DFT results

DD-PBE0 on HSE06 geometries gives the point defect Re_Ga in hexagonal GaN (charge +3, spin 1/2, about Cs symmetry, nucleus: Ga with 4 N at 1.92 to 2.08 Å, 3.28 Å from the atom with the most spin, mean of 2 alike) (remark: the isotropic part lacks core polarization) an isotropic ⁶⁹Ga hyperfine coupling a of 41.7 MHz and an axial ⁶⁹Ga hyperfine coupling b (A∥ = a + 2b) of 6.00 MHz. DD-PBE0 on HSE06 geometries gives the point defect Os_Ga in monoclinic Ga₂O₃ (charge +2, spin 3/2, on the Ga site with 6 O at a mean 2.00 Å, about Cs symmetry, nucleus: Ga with 4 O at 1.81 to 1.93 Å, 3.47 Å from the atom with the most spin, mean of 2 alike) (remark: the isotropic part lacks core polarization) an isotropic ⁶⁹Ga hyperfine coupling a of 7.18 MHz and an axial ⁶⁹Ga hyperfine coupling b (A∥ = a + 2b) of 0.95 MHz. PBEsol on HSE06 geometries predicts that interstitial Co in zinc-blende GaAs (F-43m) (charge +1, spin 1, about Td symmetry, nucleus: Ga with 4 As at 2.45 to 2.47 Å, 4.71 Å from the atom with the most spin, mean of 12 alike) (remark: the isotropic part lacks core polarization) has an isotropic ⁶⁹Ga hyperfine coupling a of 11.8 MHz and an axial ⁶⁹Ga hyperfine coupling b (A∥ = a + 2b) of 1.22 MHz.